Computed values

Compound	Symmetry	Method	Remark	Pugh's ratio B/G	vl [km/s]	Transverse sound velocity [km/s]	Mean acoustic wave velocity [km/s]	θ_Debye [K]	κL,min [W/m·K]
Y8C3NSe3	R-3m, no. 166	DFT (r2SCAN)	metallic, and in good metals electrons carry most of the heat	1.45	5.96	3.57	3.95	428	0.97
β-Ca2SiO4	-	DFT (r2SCAN)	-	1.93	7.44	4.12	4.59	593	1.6
Cu2PdO4	P-1	DFT (r2SCAN)	-	2.70	5.99	2.99	3.35	455	1.4
PtPdNiMn	Pmmm, no. 47	DFT (r2SCAN)	metallic, and in good metals electrons carry most of the heat	2.21	4.84	2.57	2.87	357	0.97
La2AuZnGe2	Pmm2	DFT (r2SCAN)	metallic, and in good metals electrons carry most of the heat	1.65	4.30	2.49	2.76	286	0.63
C12H11BrO4	P-1, no. 2	r2SCAN+rVV10	-	2.42	3.37	1.74	1.95	273	0.84
Ag3PdCa4	Pmm2, no. 25	DFT (r2SCAN)	metallic, and in good metals electrons carry most of the heat	2.30	3.74	1.96	2.19	221	0.49
InAuEu	Pnma, no. 62	DFT (r2SCAN)	metallic, and in good metals electrons carry most of the heat	3.01	2.98	1.43	1.61	164	0.38
Zn3NiTi4	P4/mmm, no. 123	DFT (r2SCAN)	metallic, and in good metals electrons carry most of the heat	2.56	5.55	2.81	3.15	381	1.0
PdTi4C2	Cmcm, no. 63	DFT (r2SCAN)	metallic, and in good metals electrons carry most of the heat	1.88	7.48	4.17	4.65	588	1.6
SnHf4C2Sb	P-6m2, no. 187	DFT (r2SCAN)	metallic, and in good metals electrons carry most of the heat	2.03	4.59	2.50	2.79	321	0.80
ZnAg2Sc3	P-3m1, no. 164	DFT (r2SCAN)	metallic, and in good metals electrons carry most of the heat	2.25	4.84	2.56	2.86	316	0.76